Calculated properties

- Zr6Al2N in Fm-3m: r²SCAN (remark: the magnetic order is undecided) net moment 0.10 μB per atom
- PdAlO2 in R-3m: r²SCAN net moment 0.00 μB per atom
- Ni2BeSi2 in P-3m1: r²SCAN net moment 0.00 μB per atom
- OsIr3Al5 in Cmmm: r²SCAN net moment 0.00 μB per atom
- IrSiTe in Fdd2: r2SCAN+rVV10 net moment 0.00 μB per atom
- Ca2HoTaO6 in P2_1/c: HSE06 (remark: 4f moments left out) net moment 0.00 μB per atom
- Ba3TeS2 in P-3m1: r2SCAN+rVV10 net moment 0.00 μB per atom
- boron arsenide (BAs) in R-3m: r2SCAN+rVV10 net moment 0.00 μB per atom